Calculated properties

* CaVO2 (R-3m), (21-34) surface, ending in CaVO2 over CaVO2, from the bulk band edges: r²SCAN+U conduction band minimum below the vacuum level -0.05 eV
* In₆WO₁₂ (R3̄), neutral tungsten-site vacancy (VW), W-rich: r2SCAN change in total magnetic moment 0.0 μB
* Ag₂ZnSnS₄ (I4̄2m), aluminum atom occupying a zinc lattice site (AlZn), under the most favorable growth conditions for the defect: r²SCAN with HSE06 band edges defect formation enthalpy with the Fermi energy at midgap 0.28 eV
* Ti₃Rh₂In₃ (P6̄2m), dilute-limit Ir incorporation: r2SCAN (remark: it replaces Rh; with a chemical potential of -1.35 eV for the replaced atom) E_sol relative to the pure solute element -1.61 eV
* rocksalt SrS (Fm3̄m), fluorine atom occupying a sulfur lattice site (FS): r²SCAN+rVV10 with HSE06 band edges (1+/0) thermodynamic transition level above the valence band edge 3.39 eV, (1+/0) thermodynamic transition level below the conduction band edge 0.05 eV
* LaPd2Si2 (I4/mmm), (101) surface, ending in half a plane of La over Pd: r2SCAN E_vac − EF 2.63 eV
* Mn3O4 (I41/amd), (001) surface, ending in half a plane of Mn over Mn2O4, from the bulk band edges: HSE06 conduction band minimum below the vacuum level 3.31 eV
* S₄At₂O₁₅ (P1): r²SCAN+rVV10 calculated energy band gap of an isolated layer 2.87 eV, calculated minimum direct band gap of the monolayer 2.94 eV, calculated SOC-included band gap Eg of the monolayer 2.81 eV
* diamond (C), beryllium–tin defect pair (BeC–SnC): HSE06 (remark: shallow levels aren't counted) most positive stable net charge 1 e, lower limit of the stable charge-state range -2 e
* Mn₃Ni(101̄0) surface (P6₃/mmc), 2 Mn termination above MnNi: r2SCAN E_surf 1.73 J m⁻²
* BaS₃ (P4̄2₁m), sulfur-site vacancy (VS), 4e position (0.18, 0.68, 0.48), grown under conditions most conducive to this defect: r²SCAN+rVV10 with HSE06 band edges (remark: further charges may be stable) defect formation energy ΔHD,q (q = +2, EF = EV) 1.25 eV, defect formation energy ΔHD,q (q = 0, EF = EV) 0.80 eV
* 3C-SiC, aluminum–boron defect pair (AlSi–BC): r2SCAN (0/1-) thermodynamic transition level above the valence band edge 0.64 eV, (1-/2-) thermodynamic transition level above the valence band edge 1.69 eV
* Ge0.875Pd0.125S (Pnma), random alloy: r²SCAN+rVV10 (remark: The cell didn't keep the structure that is given, since its atoms moved up to 1.1 Å from their sites, so its values are those of a distorted form) ⟨Ge–S⟩ bond length 2.43 Å, ⟨Pd–S⟩ bond length 2.45 Å
* AgInTeSe (Cc), selenium-site vacancy (VSe): r²SCAN+rVV10 with HSE06 band edges (2+/0) thermodynamic transition level above the valence band edge 0.06 eV, (2+/0) thermodynamic transition level below the conduction band edge 0.86 eV, (0/1-) thermodynamic transition level above the valence band edge 0.68 eV, (0/1-) thermodynamic transition level below the conduction band edge 0.25 eV
* Ba₂CoGe₂O₇ (P4̄2₁m), barium vacancy (V_Ba) diffusion, ion charge: 2, path: the easiest that leads in all three directions: r²SCAN+U on a learned potential's paths 3D migration barrier 4.21 eV
* CaO₂ (C2/c), hydrogen interstitial defect (Hᵢ): r²SCAN with HSE06 band edges (remark: further charges may be stable) ZPL (e⁻ capture at q = 0) 3.58 eV, E_rel (e⁻ capture at q = 0) 1.29 eV, mean phonon energy Eph for capture of an electron by the 0 charge state 91 meV, lower limit of the Huang-Rhys parameter for electron capture at q = 0 14.1, classical nonradiative multiphonon (NMP) barrier for electron capture in charge state 0 1.02 eV, emission peak energy for radiative electron capture in charge state 0 2.29 eV
* Ba2VS4 (P21/m), (10-1) surface, ending in Ba over S, from the bulk band edges: HSE06 conduction band minimum below the vacuum level 2.42 eV
* Sr₄OCl₆(112̄0) surface (P6₃mc), Cl (out of SrCl₂) termination above SrCl (out of SrCl₂) and Sr₂OCl₂: r²SCAN+rVV10 direction-averaged surface stress (tensile positive) 0.1 N/m
* CsHoZnTe₃ (Cmcm), magnesium atom occupying a holmium lattice site (MgHo), under the most favorable growth conditions for the defect: r²SCAN+rVV10 with HSE06 band edges (remark: further charges may be stable) defect formation enthalpy with the Fermi energy at midgap -0.13 eV
* LaYZn₂As₂O₂ (P4mm), zirconium atom occupying an yttrium lattice site (ZrY): HSE06 (1+/0) thermodynamic transition level above the valence band edge 1.27 eV, (1+/0) thermodynamic transition level below the conduction band edge 0.31 eV
* Ba₃SnTeS₄ (Cmcm), fluorine atom occupying a tellurium lattice site (FTe), under the most favorable growth conditions for the defect: r²SCAN+rVV10 with HSE06 band edges defect formation enthalpy with the Fermi energy at midgap 1.55 eV
* Ca₂NiRuO₆(001) surface (C2/m), a half-occupied layer of Ni termination above O, from the bulk band edges: HSE06 conduction band minimum below the vacuum level 4.23 eV
* ordered In₂Se₂.₅S₀.₅(401) surface (C2/m), a half-occupied layer of Se₂S termination above In: r²SCAN+rVV10 E_surf 0.36 J m⁻²
* Cu₂InO₄(211) surface (I4₁/a), O termination above O and InO, from the bulk band edges: HSE06 conduction band minimum below the vacuum level 5.00 eV